TaNb3S8, free-standing 2D crystal | DFT-PBEsol | mean 2D Young's modulus: 93.92 N/m
SnGe3C4, sheet | DFT-PBE | mean 2D Young's modulus: 127.2 N/m
WSe2, sheet | DFT-PBEsol | mean 2D Young's modulus: 125.6 N/m
stannic sulfide, free-standing 2D crystal | r2SCAN+D3(BJ)-ATM | mean 2D Young's modulus: 76.02 N/m